DFT results

RPA@r2SCAN gives InAsS4 (I-4) a formation energy per atom of -0.42 eV/atom.
HSE06 hybrid DFT gives Ta2Au (Fmmm) a formation energy per atom of -0.12 eV/atom.
r2SCAN+D3(BJ) predicts that Ca1 F2 N2 Sr3 (R$\bar{3}$m) (remark: doubtful: it includes the strain energy of another functional's geometry) has a formation energy per atom of -2.17 eV/atom.
HSE06 hybrid DFT gives C1 N3 V1 W3 (P$\bar{6}$m2) (remark: doubtful: it includes the strain energy of another functional's geometry) a formation energy per atom of -0.47 eV/atom.
DFT-LDA gives K3Na3O2S (Cm) a formation energy per atom of -1.26 eV/atom.
DFT-LDA gives Cd1 Cu2 S2 Se2 V1 (Fmm2) (remark: doubtful: it includes the strain energy of another functional's geometry) a formation energy per atom of -0.46 eV/atom.
optB88-vdW predicts that In1 Sc1 Zn1 (F$\bar{4}$3m) has a formation energy per atom of -0.37 eV/atom.
PET-OMat-S (machine-learned potential) predicts that Cu2 S2 Se1 Sn1 (Cmc2$_1$) has a formation energy per atom of -0.32 eV/atom.
r2SCAN+SOC predicts that Al3 As3 In1 P1 (Pm) (remark: doubtful: it includes the strain energy of another functional's geometry) has a formation energy per atom of -0.57 eV/atom.
DFT (PBEsol) gives stannite-type Cu$_2$ZnGeTe$_4$ a formation energy per atom of -0.14 eV/atom.
MS2 gives ZrRhAs (F-43m) a formation energy per atom of -1.04 eV/atom.
r2SCAN+D3(BJ) gives Al2 In2 S1 Se3 (Cm) a formation energy per atom of -0.80 eV/atom.
DFT-LDA predicts that S4 Sn1 Ti1 (P222$_1$) (remark: doubtful: it includes the strain energy of another functional's geometry) has a formation energy per atom of -0.75 eV/atom.
BEEF-vdW gives Ti1 V10 Zr1 (C2/m) a formation energy per atom of 0.09 eV/atom.
PET-OMat-S (machine-learned potential) predicts that Ir2 Ru1 W1 (I$\bar{4}$m2) has a formation energy per atom of -0.19 eV/atom.
LAK predicts that Au1 Hf1 In1 (F$\bar{4}$3m) has a formation energy per atom of -0.41 eV/atom.
HSE06 hybrid DFT predicts that Hg2SeTe (Pmmn) (remark: doubtful: it includes the strain energy of another functional's geometry) has a formation energy per atom of -0.07 eV/atom.
rMS-RPBEl gives C6 Nb1 Ta4 V1 (P3m1) a formation energy per atom of -0.56 eV/atom.
DFT-LDA gives Ba1 Pb1 S1 Se1 (R3m) a formation energy per atom of -1.33 eV/atom.
HSE06 hybrid DFT predicts that O5 Sn2 Zn1 (Cmcm) has a formation energy per atom of -1.58 eV/atom.
MACE-MPA-0+D3(BJ) (machine-learned potential) gives H6 Li2 O6 Pt1 (P$\bar{3}$) a formation energy per atom of -1.33 eV/atom.
DFT (PBEsol) predicts that Al1 P1 Pb1 (R3m) has a formation energy per atom of -0.16 eV/atom.
SevenNet-l3i5 (machine-learned potential) predicts that Al2 O6 Sc1 Y1 (R$\bar{3}$) has a formation energy per atom of -3.13 eV/atom.
PET-MAD-S 1.6 (machine-learned potential) predicts that Cl6 Cs1 Hg1 In1 (P312) has a formation energy per atom of -1.42 eV/atom.
r2SCAN meta-GGA predicts that In4P3Sb (I-42m) has a formation energy per atom of -0.31 eV/atom.
SCAN predicts that Ba2 Mg1 S3 (P$\bar{3}$m1) (remark: doubtful: it includes the strain energy of another functional's geometry) has a formation energy per atom of -2.06 eV/atom.
DFT (PBEsol) predicts that Pt2 Ru1 Sc3 (P4/mmm) has a formation energy per atom of -1.04 eV/atom.
DFT (PBEsol) gives Ca3 Mo1 O6 (R3) a formation energy per atom of -2.76 eV/atom.
PET-OMAD-S (machine-learned potential) gives C4 K1 Na1 Pt2 Rb2 (Cm) a formation energy per atom of 0.02 eV/atom.
r2SCAN+D3(BJ)-ATM gives Cl4 Cs1 O1 Ta1 (C2) a formation energy per atom of -2.19 eV/atom.
WC predicts that Pb1 Se1 Sn3 Te3 (Amm2) (remark: doubtful: it includes the strain energy of another functional's geometry) has a formation energy per atom of -0.33 eV/atom.
HSE06 hybrid DFT gives ZrTiSn2C4 (P3m1) a formation energy per atom of 0.29 eV/atom.